DFT results

## Au3SnSb2 (I4/mmm), (100) facet, thickness t = 6.0 Å
HISS results
mean density of states in a window of roughly ±0.2 eV centred on E_F: 0.451 states/eV per atom

## CoPtNi5 (R3m), (11-20) surface, 5.1 Å film
r2SCAN results
mean density of states in a window of roughly ±0.2 eV centred on E_F: 0.900 states/eV per atom
spin polarization ratio near the Fermi energy: -61.25 %
max. atomic spin moment m_s: 2.033 μ_B

## Sr2N2Cl (C2/c)
PET-OMat-S (machine-learned potential) results
formation energy: -1.26 eV/atom

## Zr2Ti3RuN6 (C2/m)
r2SCAN results
formation energy: -1.49 eV/atom

## silver(I) nitrate (AgNO3) (P21212), (001) facet, thickness t = 5.1 Å
HSE06 results
electron affinity χ: 3.56 eV

## FeIr4Co3 (C2/m)
HSE12s results
mean density of states in a window of roughly ±0.4 eV centred on E_F: 0.526 states/eV per atom
spin polarization ratio near the Fermi energy: -7.52 %
max. atomic spin moment m_s: 3.732 μ_B

## MgWPt2 (P4/mmm), lead substituting for magnesium (Pb_{Mg}), on 1 of 8 sublattice sites
HSE06 results
remark: doubtful
energy of substitution: 1.89 eV

## Y5Ge3 (P63/mcm), bismuth substituting for yttrium (Bi_{Y}) (8-fold site), on 1 of 20 sublattice sites
HISS results
mean density of states in a window of roughly ±0.4 eV centred on E_F: 0.401 states/eV per atom

## VZn2Ga (P4/mmm)
PBEsol+DMFT results
largest screened d-shell local moment in the paramagnetic phase: 0.326 μ_B
largest equal-time local magnetic moment of any d shell: 1.972 μ_B
mass enhancement m*/m: 1.367

## CaH2O2 (P-3m1), neutral Ca vacancy, 45-atom cell, from the pure elements
LDA results
remark: doubtful: it includes the strain energy of another functional's geometry
formation energy E_f: 10.73 eV

## HfNb2N (P4/nmm)
PET-MAD-S 1.6 (machine-learned potential) results
shear modulus (VRH average): 57.18 GPa
modulus of elasticity (Hill average): 153.4 GPa
single-crystal elastic constant C11: 270.6 GPa
single-crystal elastic constant C12: 110.6 GPa
single-crystal elastic constant C13: 119.2 GPa
single-crystal elastic constant C33: 220.4 GPa

## AgH2SO5 (P-1), neutral silver vacancy (V_{Ag}) (site 1 of 2), calculated in a cell of 36 atoms
LDA results
total spin magnetic moment of the cell: 1 μ_B
max. atomic spin moment m_s: 0.330 μ_B

## MnNbO4 (I-4m2)
PBEsol results
lowest q = 0 optical phonon frequency ν_opt (minus sign if imaginary): 128.6 cm-1

## ZrTi2Nb6 (C2/m), (100) facet, thickness t = 9.6 Å
EV93 results
computed band gap: 0.00 eV

## Ag2TeSe4 (Pbam), phosphorus substituting for selenium (P_{Se}) (2-fold site), on 1 of 16 sublattice sites
LDA results
remark: doubtful: it includes the strain energy of another functional's geometry
energy of substitution: 0.11 eV

## stannite Cu2CdSiTe4, selenium substituting for copper (Se_{Cu}), on 1 of 8 sublattice sites
PET-OMat-S (machine-learned potential) results
energy of substitution: 1.47 eV